First-principles data

InAl4P5 (Cm) by SevenNet-l3i5 (machine-learned potential) => shear sound speed (polycrystalline) 3.676 km/s, θD from elastic constants 436.4 K
CdAgAu2 (P4/mmm) by DFT (r2SCAN) => a-axis lattice constant 3.066 Å, lattice parameter c 7.686 Å, density 14.12 g cm⁻³, mean distance to the closest neighbouring atom 2.890 Å, average distance d_avg from Cd to the 12 nearest atoms 2.962 Å
RbNaGa2Si2 (P4mm) by BEEF-vdW => V/N 26 Å³/atom
BeHgZn2S4 (R3m) by hybrid DFT (HSE06) (remark: without LO-TO splitting) => highest phonon wavenumber at q = 0 (without LO–TO splitting) 612 1/cm
ordered InP0.5As0.5 (P3m1), (0001) plane strained biaxially by -1.2% by DFT (r2SCAN) => V/N 27 Å³/atom
HfZrCo2As2 (P-4m2), on the lattice of HfZrIr2As2 by BEEF-vdW (remark: without LO-TO splitting) => highest phonon wavenumber at q = 0 (without LO–TO splitting) 201 1/cm
IrNiRu2Sr2As4 (C222), (010) plane strained biaxially by -2.4% by HISS => V/N 19 Å³/atom
AuCu (P-3m1) by DFT (r2SCAN) => in-plane ρλ product 7.232 10⁻¹⁶ Ω m², ρλ figure of merit for c-axis transport 11.65 10⁻¹⁶ Ω m²
Ag8AuCu3 (C2/m) by DFT (r2SCAN) => formation enthalpy 0.1 eV/atom
ordered ZnS0.5Se0.5 (P-4m2), +2.4% biaxial strain parallel to (001), zero out-of-plane strain by DD-RSH-CAM => calculated lowest direct bandgap 3.211 eV
Ga2AgGe (P4/mmm), keeping the MgGa2Ge lattice by MS-B86bl => electronic density of states near the Fermi level (within about 0.2 eV) 0.362 states/eV per atom
BiCo (P63/mmc), keeping the CoSb lattice by DFT-PBEsol => electronic density of states near the Fermi level (within about 0.2 eV) 0.633 states/eV per atom, average Fermi velocity 5.206 10⁵ m/s, largest local spin magnetic moment μ_spin 0.000 Bohr magnetons
rock-salt YN (Fm-3m), +3.6% shear strain between [001] and [110] by DFT-PBEsol (remark: without LO-TO splitting) => highest phonon wavenumber at q = 0 (without LO–TO splitting) 201 1/cm
Mo2TiWC4 (Pmm2) by hybrid DFT (HSE06) => electronic density of states near the Fermi level (within about 0.2 eV) 0.375 states/eV per atom
ordered Ga0.5Al0.5N (I-42d), +2.4% biaxial strain parallel to (100), zero out-of-plane strain by DFT (LDA) => calculated energy band gap 2.6 eV
CuPt2Ta (Pmmm) by OFR2 => electronic density of states near the Fermi level (within about 0.2 eV) 0.454 states/eV per atom, average Fermi velocity 6.045 10⁵ m/s
ordered Sn0.1Si0.9 (I-4), keeping the GeSi9 lattice by DFT-PBEsol (remark: without LO-TO splitting) => highest phonon wavenumber at q = 0 (without LO–TO splitting) 523 1/cm
InAgPdCo (Pmmm), shear strain of +4.5% between the [001] and [010] directions by DFT (LDA) (remark: doubtful: it relaxed to a cell whose proportions differ from the given one's by over 8%) => net magnetic moment μ 0.2 μ_B/atom
Ir4ScSr (F-43m), keeping the SrYIr4 lattice by DFT-PBEsol => lowest optical-branch frequency at the BZ center (negative for an imaginary mode) 51.86 1/cm
Cu3Au-type Pt3Mn by LDA (VWN) => net magnetic moment μ 1.0 μ_B/atom; vs experimental value: saturation moment per atom = 1.03 μB (Cu3Au type, 77 K)
Ag3Au (I4/mmm), (001) plane strained biaxially by -2% by EAM (force field) (remark: without LO-TO splitting) => highest phonon wavenumber at q = 0 (without LO–TO splitting) 172 1/cm
ScHgRbF6 (P312), uniaxially strained by -2.4% along [11-20] by DFT-PBEsol => strain energy per atom 0.867 meV/atom, longitudinal stress in uniaxial tension (+) or compression (−) -0.575 GPa
Au3Ge (Pm-3m) by DFT-PBEsol => lowest optical-branch frequency at the BZ center (negative for an imaginary mode) 49.61 1/cm
Pt2MgSrSi2 (P-3m1) by PET-OMAD-S (machine-learned potential) => lowest optical-branch frequency at the BZ center (negative for an imaginary mode) 79.03 1/cm